## SnP3 (R-3m, no. 166)
PBEsol results
density of states N(E) averaged over approximately E_F ± 0.4 eV: 0.225 states/eV per atom

## WCrP2 (P3m1, no. 156)
PET-OMat-S (machine-learned potential) results
formation energy per atom: -0.4 eV atom⁻¹

## CoNi2S4 (I41/amd, no. 141), Fe incorporated on the Co sublattice, sublattice concentration 1/4
PET-OMat-S (machine-learned potential) results
energy of substitution: 0.0 eV

## In2AlAs2Sb (P3m1, no. 156)
PBEsol results
formation energy per atom: -0.2 eV atom⁻¹